Computed values

Ag2Na4ICl5 in C2/m, No. 12; HSE06; calculated energy gap 3.49 eV